## gaseous Al(CF3)Cl2, name: dichloro(trifluoromethyl)aluminium
G0W0@ωB97X-D3(BJ)//ωB97X-D3(BJ) results
remark: not checked against measurements
negative of the energy of occupied level 14 relative to vacuum, counted from the highest, degenerate levels grouped: 38.1 eV
negative of the energy of occupied level 15 relative to vacuum, counted from the highest, degenerate levels grouped: 40.5 eV

## single quintuple layer of AlInTe3 in the α-In2Se3 type with Te-Al-Te-In-Te atomic sheets from the bottom, the polar form is the one with its fourfold metal below, in a form with sixfold metals and the middle anion centred (AbCaB), on its own relaxed lattice
r2SCAN+rVV10 results
remark: not checked against measurements
energy relative to the polar phase: 237.79 meV per 5-atom cell

## fluorinated rutile GeO2(110) surface (5.6 terminal and 5.6 bridging F per nm²) after adsorption of 3.7 HF per nm², 1.07 nm² cell
r2SCAN+rVV10 results
remark: a rebuilt layer, which a real surface needn't reach; from a provisional projection; sensitive to the slab's thickness
mean ICOHP of the intact back bonds to F, O before the modification (lifted surface Ge bonded to 1 F of the added atoms): -5.74 eV
mean ICOHP of the intact back bonds to F, O after the modification (lifted surface Ge bonded to 1 F of the added atoms): -5.39 eV

## beta-Si3N4, Al_Si–Mg_Si complex, charge 0, spin 1/2, about C1 symmetry, nucleus: Si with 4 N at 1.72 to 1.74 Å, 1.73 Å from the atom with the most spin, mean of 2 alike
PBEsol on HSE06 geometries results
remark: the isotropic part lacks core polarization
²⁹Si Fermi contact term: 14.0 MHz
b(²⁹Si) (A∥ = a + 2b): 0.07 MHz